Calculated properties

Crystal & Space group & Functional & Result \\
\hline
Sc2Zr5O13 & R3 & r²SCAN & elastic constant C11 342 GPa; elastic constant C12 131 GPa; elastic constant C13 160 GPa; elastic constant C33 309 GPa; elastic constant C44 120 GPa; elastic constant C14 24.0 GPa \\
tetragonal zinc aluminum sulfide & I-42m, No. 121 & r²SCAN & elastic constant C11 80.8 GPa; elastic constant C12 51.5 GPa; elastic constant C13 35.3 GPa; elastic constant C33 76.5 GPa; elastic constant C44 39.0 GPa; elastic constant C66 57.3 GPa \\
AuIn5Te8 & C2 & r²SCAN+rVV10 and r²SCAN & elastic constant C46 -0.2 GPa \\
monoclinic AgMg3(CO3)4 & C2, No. 5 & r²SCAN and HSE06 & elastic constant C46 -16.7 GPa \\
tetragonal AgMg2InTe4 & I-42m, No. 121 & r²SCAN+rVV10 and r²SCAN & elastic constant C11 52.0 GPa; elastic constant C12 36.5 GPa; elastic constant C13 35.9 GPa; elastic constant C33 50.2 GPa; elastic constant C44 18.3 GPa; elastic constant C66 18.8 GPa \\
orthorhombic SrCaMgSbP & Cmc2_1, No. 36 & r²SCAN+rVV10 and r²SCAN & elastic constant C44 20.8 GPa; elastic constant C55 37.2 GPa; elastic constant C66 39.2 GPa \\
monoclinic Nb3O5 & Cc, No. 9 & PBEsol+U & elastic constant C46 -24.6 GPa \\
orthorhombic BaCaSn2O6 & Pmn2_1, No. 31 & r²SCAN & elastic constant C44 76.4 GPa; elastic constant C55 86.7 GPa; elastic constant C66 89.8 GPa \\
tetragonal diruthenium trisilicide & - & r²SCAN & elastic constant C11 371 GPa; elastic constant C12 149 GPa; elastic constant C13 140 GPa; elastic constant C33 352 GPa; elastic constant C44 128 GPa; elastic constant C66 120 GPa \\
Ga4GeSb2Te & I-42m & r²SCAN+rVV10 and r²SCAN & elastic constant C11 87.0 GPa; elastic constant C12 40.0 GPa; elastic constant C13 39.5 GPa; elastic constant C33 88.4 GPa; elastic constant C44 43.2 GPa; elastic constant C66 43.2 GPa \\
rhombohedral MgGa2TiO6 & R3, No. 146 & r²SCAN & elastic constant C15 7.2 GPa \\
cubic BaCaAuBi & F-43m, No. 216 & r²SCAN+rVV10 and r²SCAN & elastic constant C11 79.6 GPa; elastic constant C12 20.9 GPa; elastic constant C44 5.1 GPa \\
tetragonal Ca2Ga2SiO6(OH)2 & I-42m, No. 121 & r²SCAN & elastic constant C11 152 GPa; elastic constant C12 63.5 GPa; elastic constant C13 71.4 GPa; elastic constant C33 147 GPa; elastic constant C44 47.8 GPa; elastic constant C66 41.4 GPa \\
Bi2TiO5 & Cmc21 & r²SCAN & elastic constant C11 89.2 GPa; elastic constant C12 43.2 GPa; elastic constant C13 8.5 GPa; elastic constant C22 99.1 GPa; elastic constant C23 -3.6 GPa; elastic constant C33 83.4 GPa \\
orthorhombic lanthanum dititanate & Cmc2_1, No. 36 & r²SCAN & elastic constant C44 46.6 GPa; elastic constant C55 121 GPa; elastic constant C66 75.4 GPa \\
tetragonal CaCu2GeS4 & I-42m, No. 121 & r²SCAN & elastic constant C11 104 GPa; elastic constant C12 69.3 GPa; elastic constant C13 59.6 GPa; elastic constant C33 57.4 GPa; elastic constant C44 25.6 GPa; elastic constant C66 16.4 GPa \\